optB88-vdW predicts that YLaO3 [R32] has a theoretical energy band gap of 3.91 eV.
HSE gives CdZrPbO5 [P-1] a theoretical energy band gap of 2.66 eV.
HISS gives Sn$_{2}$AuInCu$_{2}$ [P$\bar{4}$m2] a theoretical energy band gap of 0.00 eV.
HSE predicts that Ti4GeC2P [P-6m2] (on the lattice of Hf4GeC2P) has a theoretical energy band gap of 0.00 eV.